formula & space group & system & functional & result \\
\hline
KYS2 & No. 166 & temperature: 300 & r²SCAN & max. principal κ_L (300 K, BTE, r2SCAN) 6.10 W m⁻¹ K⁻¹; lattice contribution to the thermal conductivity at 300 K (directional average, single isotope per element, r2SCAN + BTE) 5.12 W m⁻¹ K⁻¹; relative weight of four-phonon processes in the scattering of heat-conducting phonons at 300 K (r2SCAN Boltzmann transport) 8 %; phonon MFP at 50% of cumulative κ_L at 300 K from the Boltzmann transport equation with r2SCAN 21.2 nm \\
Ra2DyBiO6 & No. 225 & temperature: 300 & r²SCAN & max. principal κ_L (300 K, BTE, r2SCAN) 4.10 W m⁻¹ K⁻¹; lattice contribution to the thermal conductivity at 300 K (directional average, single isotope per element, r2SCAN + BTE) 4.11 W m⁻¹ K⁻¹; relative weight of four-phonon processes in the scattering of heat-conducting phonons at 300 K (r2SCAN Boltzmann transport) 17 %; phonon MFP at 50% of cumulative κ_L at 300 K from the Boltzmann transport equation with r2SCAN 10.1 nm \\
KSrBiO3 & No. 147 & temperature: 300 & r²SCAN & max. principal κ_L (300 K, BTE, r2SCAN) 1.72 W m⁻¹ K⁻¹; lowest directional κ_L at 300 K (r2SCAN, phonon BTE) 1.46 W m⁻¹ K⁻¹; r2SCAN Boltzmann-transport lattice thermal conductivity anisotropy (highest/lowest direction) at 300 K 1.17; lattice contribution to the thermal conductivity at 300 K (directional average, single isotope per element, r2SCAN + BTE) 1.55 W m⁻¹ K⁻¹; average relative linewidth ⟨Γ/ω⟩ at 300 K from the r2SCAN phonon Boltzmann equation 5.4 %; relative coherence contribution to the lattice thermal conductivity at 300 K (BTE, r2SCAN) 18 % \\
Mg2TiO4 & P4122 & temperature: 300 & r²SCAN & max. principal κ_L (300 K, BTE, r2SCAN) 12.87 W m⁻¹ K⁻¹; lattice contribution to the thermal conductivity at 300 K (directional average, single isotope per element, r2SCAN + BTE) 12.48 W m⁻¹ K⁻¹; relative weight of four-phonon processes in the scattering of heat-conducting phonons at 300 K (r2SCAN Boltzmann transport) 3 %; phonon MFP at 50% of cumulative κ_L at 300 K from the Boltzmann transport equation with r2SCAN 96.4 nm \\
lithium peroxide (Li2O2) & No. 189 & temperature: 300 & r²SCAN & max. principal κ_L (300 K, BTE, r2SCAN) 10.37 W m⁻¹ K⁻¹; lattice contribution to the thermal conductivity at 300 K (directional average, single isotope per element, r2SCAN + BTE) 7.98 W m⁻¹ K⁻¹; relative weight of four-phonon processes in the scattering of heat-conducting phonons at 300 K (r2SCAN Boltzmann transport) 12 %; phonon MFP at 50% of cumulative κ_L at 300 K from the Boltzmann transport equation with r2SCAN 7.6 nm \\
CuGa3P2S2 & Pmn21 & temperature: 300 & r²SCAN & max. principal κ_L (300 K, BTE, r2SCAN) 15.77 W m⁻¹ K⁻¹; lowest directional κ_L at 300 K (r2SCAN, phonon BTE) 13.84 W m⁻¹ K⁻¹; r2SCAN Boltzmann-transport lattice thermal conductivity anisotropy (highest/lowest direction) at 300 K 1.14; lattice contribution to the thermal conductivity at 300 K (directional average, single isotope per element, r2SCAN + BTE) 14.95 W m⁻¹ K⁻¹; average relative linewidth ⟨Γ/ω⟩ at 300 K from the r2SCAN phonon Boltzmann equation 1.6 %; relative coherence contribution to the lattice thermal conductivity at 300 K (BTE, r2SCAN) 1 % \\
RaPtF6 & No. 148 & temperature: 300 & r²SCAN & max. principal κ_L (300 K, BTE, r2SCAN) 3.96 W m⁻¹ K⁻¹; κ_lat along the lowest-conductivity axis (T = 300 K, r²SCAN) 1.91 W m⁻¹ K⁻¹; maximum-to-minimum directional phonon thermal conductivity ratio at 300 K from the r²SCAN functional 2.1; lattice contribution to the thermal conductivity at 300 K (directional average, single isotope per element, r2SCAN + BTE) 2.59 W m⁻¹ K⁻¹; mean relative phonon linewidth at 300 K (r2SCAN) 2.6 %; relative coherence contribution to the lattice thermal conductivity at 300 K (BTE, r2SCAN) 5 % \\